First-principles data

In$_{4}$SbPBi$_{2}$ (I$\bar{4}$, #82), +2% biaxial strain in the (001) plane; r2SCAN; lowest Γ-point phonon frequency excluding acoustic modes (imaginary reported as negative) 34.50 cm⁻¹
CrB-type NiB, +3% shear strain between [010] and [100]; HSE06; lowest Γ-point phonon frequency excluding acoustic modes (imaginary reported as negative) 201.3 cm⁻¹
GeSb$_{2}$Te$_{4}$ (R3m, #160), +1% biaxial strain in the (0001) plane; rVV10; lowest Γ-point phonon frequency excluding acoustic modes (imaginary reported as negative) 31.53 cm⁻¹
ZrRu$_{6}$Si$_{4}$ (P$\bar{6}$m2, #187); HSE06; lowest Γ-point phonon frequency excluding acoustic modes (imaginary reported as negative) 96.43 cm⁻¹
Sn2Ge2STe3 (R3m), +3% biaxial strain in the (0001) plane; PBEsol; lowest Γ-point phonon frequency excluding acoustic modes (imaginary reported as negative) -42.65 cm⁻¹
CaZnSi (I4$_{1}$md, #109); PBEsol; lowest Γ-point phonon frequency excluding acoustic modes (imaginary reported as negative) 109.5 cm⁻¹; ρ$_{ph}$(300 K) in the ab plane 34.05 uOhm cm; phonon-limited resistivity along the c axis at 300 K 105.8 uOhm cm; electron-phonon coupling constant λ 0.519; electron mean free path λ (300 K) 4.261 nm
PtAu$_{3}$ (P4/mmm, #123); PBEsol; lowest Γ-point phonon frequency excluding acoustic modes (imaginary reported as negative) 62.41 cm⁻¹
TiIrCoAl (F$\bar{4}$3m, #216); r2SCAN; lowest Γ-point phonon frequency excluding acoustic modes (imaginary reported as negative) 191.9 cm⁻¹
BaIrRhO6 (P312), -0.5% uniaxial strain along [0001]; r2SCAN; lowest Γ-point phonon frequency excluding acoustic modes (imaginary reported as negative) 86.29 cm⁻¹
ZrGaGe$_{2}$ (I4/mmm, #139); r2SCAN; lowest Γ-point phonon frequency excluding acoustic modes (imaginary reported as negative) 80.19 cm⁻¹
CsSrIrH$_{6}$ (F$\bar{4}$3m, #216); PET-OMat-S+D3(BJ) (machine-learned potential); lowest Γ-point phonon frequency excluding acoustic modes (imaginary reported as negative) 76.55 cm⁻¹
Cd$_{2}$SnO$_{4}$ (C2/m, #12); HSE06; lowest Γ-point phonon frequency excluding acoustic modes (imaginary reported as negative) 81.18 cm⁻¹